{"compound": "Ba₄Ga₄SnSe₁₂", "space_group": "P-42₁c", "system": "at 600 kelvin", "method": "r2SCAN+rVV10", "ω at 50% κ_ph accumulation (100 nm grains) [cm⁻¹]": 30, "ω at 90% κ_ph accumulation (100 nm grains) [cm⁻¹]": 75}
{"compound": "Zn5TeSe4", "space_group": "R3m", "system": "at 300 K", "method": "DFT-r2SCAN", "ω at 50% κ_ph accumulation (100 nm grains) [cm⁻¹]": 60, "ω at 90% κ_ph accumulation (100 nm grains) [cm⁻¹]": 117}
{"compound": "KSb(PO₄)₂", "space_group": "R-3", "system": "at 300 kelvin", "method": "DFT-r2SCAN", "ω at 50% κ_ph accumulation (100 nm grains) [cm⁻¹]": 62, "ω at 90% κ_ph accumulation (100 nm grains) [cm⁻¹]": 298}
{"compound": "Ba₃WO₆", "space_group": "R-3", "system": "at 600 kelvin", "method": "DFT-r2SCAN", "ω at 50% κ_ph accumulation (100 nm grains) [cm⁻¹]": 39, "ω at 90% κ_ph accumulation (100 nm grains) [cm⁻¹]": 130}
{"compound": "In5As3S3", "space_group": "Pmm2", "system": "at 300 K", "method": "r2SCAN+rVV10", "ω at 50% κ_ph accumulation (100 nm grains) [cm⁻¹]": 43, "ω at 90% κ_ph accumulation (100 nm grains) [cm⁻¹]": 106}
{"compound": "monoclinic Gd₂W₃O₁₂", "system": "at 300 kelvin", "method": "DFT-r2SCAN", "ω at 50% κ_ph accumulation (100 nm grains) [cm⁻¹]": 49, "ω at 90% κ_ph accumulation (100 nm grains) [cm⁻¹]": 308}
{"compound": "SrGeS2", "space_group": "Pm", "system": "at 600 K", "method": "DFT-r2SCAN", "ω at 50% κ_ph accumulation (100 nm grains) [cm⁻¹]": 62, "ω at 90% κ_ph accumulation (100 nm grains) [cm⁻¹]": 154}
{"compound": "perovskite KMgF3", "space_group": "Pm-3m", "system": "at 300 K", "method": "DFT-r2SCAN", "ω at 50% κ_ph accumulation (100 nm grains) [cm⁻¹]": 165, "ω at 90% κ_ph accumulation (100 nm grains) [cm⁻¹]": 329}
{"compound": "Ba₃Ge₂B₆O₁₆", "space_group": "P-1", "system": "at 300 kelvin", "method": "DFT-r2SCAN", "ω at 50% κ_ph accumulation (100 nm grains) [cm⁻¹]": 68, "ω at 90% κ_ph accumulation (100 nm grains) [cm⁻¹]": 265}
{"compound": "Pb₂CdTeO₆", "space_group": "C2/c", "system": "at 300 kelvin", "method": "DFT-r2SCAN", "ω at 50% κ_ph accumulation (100 nm grains) [cm⁻¹]": 42, "ω at 90% κ_ph accumulation (100 nm grains) [cm⁻¹]": 354}
{"compound": "ZrSeS", "space_group": "P3m1", "system": "at 600 K", "method": "r2SCAN+rVV10", "ω at 50% κ_ph accumulation (100 nm grains) [cm⁻¹]": 66, "ω at 90% κ_ph accumulation (100 nm grains) [cm⁻¹]": 133}
{"compound": "ZnIn₂Te₂Se₂", "space_group": "C2", "system": "at 600 kelvin", "method": "r2SCAN+rVV10", "ω at 50% κ_ph accumulation (100 nm grains) [cm⁻¹]": 35, "ω at 90% κ_ph accumulation (100 nm grains) [cm⁻¹]": 66}
{"compound": "MgCdSe₂", "space_group": "P3m1", "system": "at 300 kelvin", "method": "r2SCAN+rVV10", "ω at 50% κ_ph accumulation (100 nm grains) [cm⁻¹]": 56, "ω at 90% κ_ph accumulation (100 nm grains) [cm⁻¹]": 103}
{"compound": "Cs₃Sr₂PaS₆", "space_group": "C2/m", "system": "at 300 kelvin", "method": "r2SCAN+rVV10", "ω at 50% κ_ph accumulation (100 nm grains) [cm⁻¹]": 46, "ω at 90% κ_ph accumulation (100 nm grains) [cm⁻¹]": 139}
{"compound": "Ca3CrN3", "space_group": "Cmcm", "system": "at 600 K", "method": "DFT-r2SCAN", "ω at 50% κ_ph accumulation (100 nm grains) [cm⁻¹]": 105, "ω at 90% κ_ph accumulation (100 nm grains) [cm⁻¹]": 241}
{"compound": "BaCuP₂O₇", "space_group": "P-1", "system": "at 600 kelvin", "method": "DFT-r2SCAN", "ω at 50% κ_ph accumulation (100 nm grains) [cm⁻¹]": 61, "ω at 90% κ_ph accumulation (100 nm grains) [cm⁻¹]": 561}
{"compound": "NiRhF6", "space_group": "R-3", "system": "at 300 K", "method": "r2SCAN+U", "ω at 50% κ_ph accumulation (100 nm grains) [cm⁻¹]": 80, "ω at 90% κ_ph accumulation (100 nm grains) [cm⁻¹]": 194}
{"compound": "Sr₃FeScO₆", "space_group": "R-3c", "system": "at 300 kelvin", "method": "r2SCAN+U", "ω at 50% κ_ph accumulation (100 nm grains) [cm⁻¹]": 99, "ω at 90% κ_ph accumulation (100 nm grains) [cm⁻¹]": 335}
{"compound": "Ba₂Cu₂HfS₅", "space_group": "C2/m", "system": "at 300 kelvin", "method": "DFT-r2SCAN", "ω at 50% κ_ph accumulation (100 nm grains) [cm⁻¹]": 58, "ω at 90% κ_ph accumulation (100 nm grains) [cm⁻¹]": 111}
{"compound": "SrRu3O9", "space_group": "P21/m", "system": "at 600 K", "method": "DFT-r2SCAN", "ω at 50% κ_ph accumulation (100 nm grains) [cm⁻¹]": 84, "ω at 90% κ_ph accumulation (100 nm grains) [cm⁻¹]": 237}
{"compound": "CrTiWO₆", "space_group": "P4₂nm", "system": "at 300 kelvin", "method": "r2SCAN+U", "ω at 50% κ_ph accumulation (100 nm grains) [cm⁻¹]": 108, "ω at 90% κ_ph accumulation (100 nm grains) [cm⁻¹]": 276}
{"compound": "r-BN", "space_group": "R3m", "system": "at 600 kelvin", "method": "r2SCAN+rVV10", "ω at 50% κ_ph accumulation (100 nm grains) [cm⁻¹]": 611, "ω at 90% κ_ph accumulation (100 nm grains) [cm⁻¹]": 899}
{"compound": "Mn2ZrGe4O12", "space_group": "P4/nbm", "system": "at 300 K", "method": "r2SCAN+U", "ω at 50% κ_ph accumulation (100 nm grains) [cm⁻¹]": 75, "ω at 90% κ_ph accumulation (100 nm grains) [cm⁻¹]": 286}
{"compound": "Er3Cu3Sb4", "space_group": "I-43d", "system": "at 600 K", "method": "DFT-r2SCAN", "ω at 50% κ_ph accumulation (100 nm grains) [cm⁻¹]": 41, "ω at 90% κ_ph accumulation (100 nm grains) [cm⁻¹]": 115}